First-principles data

We ran r²SCAN+SOC on the (110) surface of Pd2InAl (P4/mmm) (17.3 Å film) and found that its E_vac − E_F is 4.64 eV.
When the (101) tetragonal Mo₄VGeSi₂ surface (I4/mcm) (6.5 Å film) is calculated with DFT (PBEsol), the E_vac − E_F is 4.38 eV.
We ran hybrid DFT (HSE06) on the (10-11) surface of Ca4Ga2Al (R-3m) (13.1 Å film) and found that its computed VBM–CBM gap is 0.00 eV.
We ran r²SCAN+SOC on the (100) tetragonal Sn₃RuSr surface (I4mm) (9.6 Å film) and found that its surface energy is 0.77 J/m².
When a neutral gallium-on-yttrium antisite defect in trigonal Ga₃RhY₃Si₂ (P31m) (27-atom cell) is calculated with DFT (r2SCAN), the avg. 1NN radial relaxation around the defect (+ outward, − inward) is -0.034 angstrom and the largest displacement of a host atom is 0.197 angstrom.
When monoclinic Ni₃Co (C2/m) is calculated with DFT (LDA), the mean density of states in a window of roughly ±0.4 eV centred on E_F is 1.391 states/eV per atom, the spin polarization near the Fermi level is -55.44 % and the largest atomic spin magnetic moment is 1.620 μ_B. Experiment gives Ni3Co (Fm-3m) an ordered moment of 1.9 μB (for Co, neutron diffraction).
We ran r²SCAN+D3(BJ) on a neutral In vacancy in In2Te5 (C2/m) (35-atom cell) and found that its computed maximum gap around the Fermi energy is 0.993 eV and its computed gap between the highest occupied and lowest unoccupied levels is 0.000 eV.
We ran BEEF-vdW on a 2D sheet of rhombohedral BiSb₂Te₄ (R-3m) (1 layer) and found that its E_vac − E_F is 4.51 eV.
We ran hybrid DFT (HSE06) on the (100) tetragonal NaRbS surface (P4/nmm) (7.0 Å film) and found that its conduction band minimum below the vacuum level is 1.69 eV.
We ran hybrid DFT (HSE06) on the (110) tetragonal Al₅NiCoRu₃ surface (P4mm) (6.3 Å film) and found that its computed VBM–CBM gap is 0.00 eV.
When a neutral palladium-on-platinum antisite defect in orthorhombic Pd₃PtFe₄ (Pmma) (32-atom cell, from the pure elements) is calculated with DFT (PBEsol), the defect formation enthalpy ΔH_f is 0.37 eV.
We ran hybrid DFT (HSE06) on orthorhombic Mg₅SSe₄ (Immm) and found that its computed smallest direct gap is 2.697 eV.
We ran DFT (LDA) on the (11-20) rhombohedral ZnCuPt₂ surface (R-3m) (8.3 Å film) and found that its E_vac − E_F is 5.12 eV.
When germanium on the indium site in tetragonal AlInCu₂Te₄ (I-4) (1 in 5) is calculated with DSH, the largest atomic spin magnetic moment is 0.133 μ_B.
When trigonal AlGa₂As₃ (P31m) is calculated with GAM, the electron effective mass is 0.07 m₀.
When monoclinic PbRuYSi (P2₁/m) is calculated with DFT (PBEsol), the volume per atom is 20.5 Å^3/atom.
When trigonal Bi₈Pt₄Pd₃Ni (P-3m1) is calculated with PET-OMat-S (machine-learned potential), the Voigt–Reuss–Hill shear modulus is 24.25 GPa, the E_Hill is 66.88 GPa, the C11 is 119.3 GPa, the C12 is 81.18 GPa, the C13 is 74.01 GPa and the C33 is 131.1 GPa.
We ran hybrid DFT (HSE06) on the (100) tetragonal V₈N surface (P4₂/mnm) (4.3 Å film) and found that its mean density of states in a window of roughly ±0.2 eV centred on E_F is 0.843 states/eV per atom.
When the (001) orthorhombic Pd₂Sr₃As₃ surface (Cmcm) (7.9 Å film) is calculated with MS1, the E_vac − E_F is 3.98 eV.
When indium on the niobium site (site 2 of 2) in hexagonal NbSe₂ (P6₃/mmc) (1 in 12) is calculated with r²SCAN+SOC, the mean density of states in a window of roughly ±0.4 eV centred on E_F is 0.568 states/eV per atom.
We ran hybrid DFT (HSE06) on iron on the cobalt site in C15 Co₂Ti (1 in 16) and found that its mean density of states in a window of roughly ±0.4 eV centred on E_F is 0.422 states/eV per atom, its spin polarization near the Fermi level is 8.45 % and its largest atomic spin magnetic moment is 3.135 μ_B.
We ran DFT (PBEsol) on a neutral manganese-on-aluminum antisite defect (site 2 of 2) in tetragonal Al₂Rh₄FeMn (P4/mmm) (32-atom cell) and found that its mean density of states in a window of roughly ±0.4 eV centred on E_F is 0.527 states/eV per atom, its spin polarization near the Fermi level is 6.86 %, its net μ_spin per cell is 39.68 μ_B and its largest atomic spin magnetic moment is 3.640 μ_B.
When hexagonal Zn₈Mg₁₂SrBa (P-6m2) is calculated with hybrid DFT (HSE06), the excess enthalpy over a mechanical mixture of P-6m2 BaMg₆Zn₄ and P-6m2 SrMg₆Zn₄ is -0.411 meV/atom.
We ran hybrid DFT (HSE06) on B substituting for Al in AgAlO2 (Pna21) (1 in 8) (remark: doubtful: it includes the strain energy of another functional's geometry) and found that its substitution energy E_sub is 2.04 eV.
We ran DFT (LDA) on the (001) orthorhombic InMgSr₃ surface (Cmcm) (11.5 Å film) and found that its mean density of states in a window of roughly ±0.2 eV centred on E_F is 0.757 states/eV per atom.
We ran r²SCAN+rVV10+SOC on ScTiPd3Au4 (Cm) and found that its mean density of states in a window of roughly ±0.4 eV centred on E_F is 0.475 states/eV per atom.
We ran rev-vdW-DF2 on Cu2MoCl6 (R-3) and found that its magnetic moment per atom is 0.22 Bohr magnetons per atom.
When germanium on the antimony site (site 2 of 4) in a sheet of In₂Sb₄Se₄Te₅ (1 in 8) is calculated with hybrid DFT (HSE06) (remark: doubtful: the cells may differ in a second way, such as a distortion that only some of them made, so their differences needn't come from the stated change), the computed maximum gap around the Fermi energy is 0.808 eV.
We ran rVV10 on a neutral N vacancy (next to 1 S and 1 V) in VS2N3Cl2 (P-1) (32-atom cell) (remark: doubtful) and found that its computed maximum gap around the Fermi energy is 0.347 eV.
We ran PET-OMat-S (machine-learned potential) on the (101) tetragonal ZnCuHf₄ surface (P4/mcc) (7.9 Å film) and found that its surface energy is 1.67 J/m².
We ran MS0 on gold on the hafnium site in monoclinic HfSe₃ (P2₁/m) (1 in 8) (remark: doubtful: it includes the strain energy of another functional's geometry) and found that its substitution energy E_sub is 5.46 eV.
We ran DFT (PBEsol) on tetragonal Al₄Ga₄Fe₄Sc (I4/mmm) and found that its mean density of states in a window of roughly ±0.4 eV centred on E_F is 0.576 states/eV per atom, its spin polarization near the Fermi level is -23.88 % and its largest atomic spin magnetic moment is 1.417 μ_B.